DFT results

[r²SCAN] aluminium nitride (AlN) (No. 186), B4 structure, fully relaxed (pure) shear in the (11-22)[11-2-3] system: strain normal to the shear plane at 1.4% shear strain = 0.0 %, strain normal to the shear plane at 3.5% shear strain = 0.0 %, strain normal to the shear plane at 7% shear strain = 0.2 %, strain normal to the shear plane at 10.5% shear strain = 0.4 %, strain normal to the shear plane at 12.2% shear strain = 0.5 %, strain normal to the shear plane at 14% shear strain = 0.6 %